First-principles data

Task: estimate the r2SCAN+U shifted to the HSE06 gap result for LiCaCeCl6 in No. 163.
Answer: onset of direct absorption at 1 per μm 6.22 eV, theoretical onset above band gap 1.40 eV, onset of direct absorption at 10 per μm 7.71 eV, direct absorption at 589 nm 0.00 per μm and efficiency of an ideal solar cell 0.5 μm thick by direct absorption 0.0 %

Task: estimate the r2SCAN shifted to the HSE06 gap result for rubidium carnallite (RbMgCl3·6H2O).
Answer: onset of direct absorption at 1 per μm 6.78 eV, theoretical onset above band gap 0.09 eV, onset of direct absorption at 10 per μm 7.42 eV, direct absorption at 589 nm 0.00 per μm and efficiency of an ideal solar cell 0.5 μm thick by direct absorption 0.0 %

Q: What does r2SCAN+rVV10 shifted to the HSE06 gap give for KAgMgS2 in No. 13?
A: The onset of direct absorption at 1 per μm is 3.44 eV, the theoretical onset above band gap is 0.26 eV, the onset of direct absorption at 10 per μm is 4.13 eV, the direct absorption at 589 nm is 0.00 per μm and the efficiency of an ideal solar cell 0.5 μm thick by direct absorption is 1.5 %.

Task: estimate the r2SCAN+rVV10 shifted to the HSE06 gap result for C8H3ClO3 in P-1.
Answer: onset of direct absorption at 1 per μm 3.71 eV, theoretical onset above band gap 0.08 eV, onset of direct absorption at 10 per μm 3.88 eV, direct absorption at 589 nm 0.00 per μm and efficiency of an ideal solar cell 0.5 μm thick by direct absorption 0.5 %

Task: estimate the r2SCAN+U shifted to the HSE06 gap result for VSiO3 in No. 15.
Answer: onset of direct absorption at 1 per μm 4.14 eV, theoretical onset above band gap 0.71 eV, onset of direct absorption at 10 per μm 5.25 eV, direct absorption at 589 nm 0.00 per μm and efficiency of an ideal solar cell 0.5 μm thick by direct absorption 0.1 %

Task: estimate the r2SCAN+rVV10 shifted to the HSE06 gap result for C9H8MnO8 in No. 2.
Answer: onset of direct absorption at 1 per μm 3.57 eV, theoretical onset above band gap 0.02 eV, onset of direct absorption at 10 per μm 3.60 eV, direct absorption at 589 nm 0.00 per μm and efficiency of an ideal solar cell 0.5 μm thick by direct absorption 1.0 %

Q: What does r2SCAN+rVV10 shifted to the HSE06 gap give for TlBeSbCl6 in No. 143?
A: The onset of direct absorption at 1 per μm is 4.78 eV, the theoretical onset above band gap is 0.04 eV, the onset of direct absorption at 10 per μm is 4.86 eV, the direct absorption at 589 nm is 0.00 per μm and the efficiency of an ideal solar cell 0.5 μm thick by direct absorption is 0.0 %.

Task: estimate the r2SCAN+rVV10 shifted to the HSE06 gap result for C7H4F2O2 in P21/c.
Answer: onset of direct absorption at 1 per μm 4.31 eV, theoretical onset above band gap 0.20 eV, onset of direct absorption at 10 per μm 4.37 eV, direct absorption at 589 nm 0.00 per μm and efficiency of an ideal solar cell 0.5 μm thick by direct absorption 0.0 %